Simulation summary

compound; system; functional; remark; binding energy offset of the aluminum 2p3/2 photoemission peak from the substrate's own peak [eV]
hydroxylated α-Al2O3(0001) surface with 15.3 bridging OH groups per nm²; "Al atom (in CH3AlClO3; bonded to O and Cl, and to 3 O of the surface) of the adsorbed product of the step O-AlMeCl* + O3 → O-AlCl(OOOMe)* (earlier: AlMe2Cl monomer binds at O-H and loses Me as CH4), at a coverage of 0.73/nm²"; PBEsol ΔSCF on r2SCAN+rVV10 geometries; "its lab check passed, but had no case like this; the product may have lower forms"; 0.92